Simulation summary

Within ωB97X-D3(BJ), gaseous MoOFCl (name: chlorofluorooxomolybdenum) is found to have a spin population (Hirshfeld) of the fluorine atom of 0.07 and a spin population (Hirshfeld) of the chlorine atom of 0.11.